With r2SCAN ΔSCF on r2SCAN+rVV10 geometries, we obtain for a surface Ge atom (bonded to 2 Ge, and to O of the adsorbate; 0.8 Å below the adsorbate-free surface's top heavy atom) beside adsorbed atomic O on clean Ge(100)-p(2×2) with buckled dimers (surface concentration Γ = 0.78 nm⁻²) (remark: a 3p hole stands in for the 3d one; a bond of the surface opens) an initial-state component of the Ge 3d5/2 binding energy shift with respect to the substrate line of 0.68 eV.